Computed values

Compound	Space group	System	Functional	Remark	Result
barium disulfide	Immm	(010) biaxial strain, ε = +1.2%	HSE06	-	calculated direct band gap 2.491 eV; E(ε) − E(0) 1.425 meV atom⁻¹; avg. in-plane stress (+ = tension) 0.682 GPa
Al6 Ru1 Si2	P-62m	-	PET-OMat-S (machine-learned potential)	-	volume per atom 16.0 Å3/atom
B6NP5	Pmm2	-	B3PW91	-	calculated direct band gap 2.261 eV
FeCr2S4	C2/m	-0.8% biaxial strain in the (001) plane	optB88-vdW	-	density of electronic states g(E) within roughly 0.2 eV on either side of the Fermi level 0.721 states/eV per atom
As2 Ga5 N2 Sb1	R3m	(0001) biaxial strain, ε = -1%	r2SCAN	-	volume per atom 18.7 Å3/atom
Al1 Mg4 Zn1	I422	-	LDA	-	calculated Eg 0.00 eV
As1 O6 Sb1 Sr1	P312	-	optPBE-vdW	without LO-TO splitting	maximum zone-center phonon frequency (no LO-TO splitting) 663 cm⁻¹
Ag1 Cu1 Hg1 Se4 Si1	I-4	-	PET-OMat-S (machine-learned potential)	-	formation energy per atom -0.27 eV/atom
Ca2CdIn	P4/mmm	-	PET-OMat-S (machine-learned potential)	-	isotropic shear modulus μ (Hill approximation) 18.59 GPa; aggregate Young's modulus Y (VRH) 46.78 GPa; elastic tensor component C11 44.31 GPa; elastic tensor component C12 23.71 GPa; elastic tensor component C13 27.59 GPa; elastic tensor component C33 44.36 GPa
Ti1 Zn5	P2/m	-	r2SCAN+D3(BJ)-ATM	-	density of electronic states g(E) within roughly 0.4 eV on either side of the Fermi level 0.429 states/eV per atom
hexagonal Sb2Te	P-3m1	(10-10) biaxial strain, ε = +1.5%	HSE06+D3(BJ)	-	volume per atom 30.1 Å3/atom
Mg4HgSTe4	R3m	-	rVV10	-	electron effective mass 0.10 m0
Cl5 Fr2 O1 W1	I4mm	under 2 GPa	HSE06	-	density of electronic states g(E) within roughly 0.2 eV on either side of the Fermi level 0.419 states/eV per atom
Ag3 As1 Se4	P-43m	under biaxial strain of -2.4% in the (111) plane, other dimensions fixed	PBEsol+SOC	-	calculated Eg 0.00 eV
ordered Sc0.375In0.375Ga0.25N	P2/m	(010) biaxial strain, ε = -2.4%	r2SCAN	-	static dielectric constant ε0 51.3
NiAs-type ScTe	P63/mmc	-2% uniaxial strain along [1-100]	PET-MAD-S 1.6 (machine-learned potential)	-	wavenumber of the lowest-lying optical phonon at the Brillouin zone centre (negative if imaginary) 119.3 cm⁻¹
Br1 Te1 Tl3	C2/m	under biaxial strain of +3% in the (100) plane, other dimensions fixed	r2SCAN	without LO-TO splitting	maximum zone-center phonon frequency (no LO-TO splitting) 95 cm⁻¹
Al1 Cu1 Ru2	P4mm	-	PET-MAD-S 1.6 (machine-learned potential)	without LO-TO splitting	maximum zone-center phonon frequency (no LO-TO splitting) 314 cm⁻¹
CaAg2Ga3	P6/mmm	-	TM	-	density of electronic states g(E) within roughly 0.2 eV on either side of the Fermi level 0.262 states/eV per atom
As1 Ti2	I4/mmm	-	rev-vdW-DF2	-	density of electronic states g(E) within roughly 0.2 eV on either side of the Fermi level 0.733 states/eV per atom
weberite strontium pyroantimonate	-	(001) biaxial strain, ε = -1.6%	PBEsol+D3(BJ)	-	calculated direct band gap 1.957 eV
K1 Na2 P1	Fm-3m	-	HSE06	-	calculated Eg 1.68 eV
rubidium tellurate	I4/mmm	-	HSE06	-	unit-cell edge length a 3.986 Å; c lattice constant 14.28 Å; volumetric mass density 5.308 g/cc; nearest-neighbor distance averaged over all atoms 2.174 Å
ordered RbAuSe0.5S1.5	Amm2	-	PBEsol	-	electron effective mass 0.66 m0